DFT results

When the reaction TiBr* + H* → Ti* + HBr* on Si/Ti-terminated C54-TiSi2(131) (axes a < b < c) is calculated with rev-vdW-DF2 (remark: this method puts whole depositions too far uphill), the ΔE_rxn (species adsorbed separately) is 2.28 eV.
We ran ωB97M-V/SMD//B3LYP-D4 on the aqueous cleavage of the Hf-O bond of Hf(OH)3-OTi(OH)3 (a cluster model of doped or mixed HfO2) by H3PO4 (3 further explicit waters, etchant at 1 mol/L, a path on which the metal first binds the new group) (remark: this method missed its lab check; the change with temperature is unreliable; the metal has fewer neighbors than in many solids, so may react far more easily than its film; the metal may hold too few waters; ωB97M-V's barriers on metals are below measured ones; forms with a further bridge, which can be much lower, were left out) and found that its ΔG‡(80 °C, largest rise from reactants or any earlier minimum) is 70.4 kJ/mol, its per-bond log10 TST rate (rate in s⁻¹) for 1 M etchant at T = 80 °C is 2.5, its ΔG‡(160 °C, largest rise from reactants or any earlier minimum) is 73.8 kJ/mol and its per-bond log10 TST rate (rate in s⁻¹) for 1 M etchant at T = 160 °C is 4.1.
When an Hf atom dissolved interstitially in amorphous Zr41Si11N48 (relaxed from the largest voids, mean over sites) is calculated with DFT (r2SCAN) (remark: this method missed its lab check; a learned potential made the glass; an estimate, as the glass settled further at some sites; single hops understate the barrier to diffusion), the transition-state solution energy for the easiest hop, relative to bulk hafnium is 0.94 eV.
When the reaction Al(CH3)3* → Al(CH3)2* + CH3* on Al-terminated γ-TiAl(110) precovered with 17.5 Al per nm² (1.37 nm² cell) is calculated with r2SCAN+rVV10//rev-vdW-DF2 (remark: this method puts whole depositions too far uphill; an adsorbed state may be short-lived; the slab's lower magnetic state isn't used), the ΔE_rxn (species adsorbed separately) is 0.03 eV.
We ran TASK on r2SCAN geometries on Zn2SnO4 (P4122) with Ce on 6.25% of the Zn sites (1.5×10²¹ cm⁻³) (periodic array of neutral dopants, site beside 4 O, at the undoped r2SCAN lattice, site symmetry 2, no spin-orbit coupling) (remark: not checked against measurements) and found that its height of the Fermi level above the conduction band bottom is 1.222 eV.
When Zr on a lattice site (Zr_C) in cubic diamond (carbon) (in its lowest form at each charge) is calculated with hybrid DFT (HSE06), the (0/−1) charge transition level above the VBM is 4.86 eV, the pressure coefficient of the (0/-1) transition level relative to the valence band maximum is 4 meV/GPa and the rate of change with pressure of E_C − E_T for the (0/-1) level is 2 meV/GPa.
When [Sb(C2H4NO2)2(OH)(H2O)] in water (distorted pentagonal pyramidal, singlet, ligand bound by 2 amine N and 2 carboxyl O; ligand, in any protonation state: glycinate) is calculated with ωB97M-V/SMD//B3LYP-D4 with no outer waters, the IAO charge on Sb is 1.55 e, the mean intrinsic atomic orbital charge per glycinate ligand is -0.54 e, the aqua ligand charge (IAO) is 0.07 e, the q_IAO(OH ligand) is -0.53 e and the max q_IAO(H) is 0.418 e.
We ran PW6B95-D3(BJ)//ωB97X-D3(BJ) on the vapor-phase conversion of In(C2H5)2Cl and Zn(C2H5)2 into In(C2H5)3 and Zn(C2H5)Cl by exchange of ligands (remark: not checked against measurements) and found that its molar reaction enthalpy Δ_rH at T = 298 K is 7.4 kJ/mol.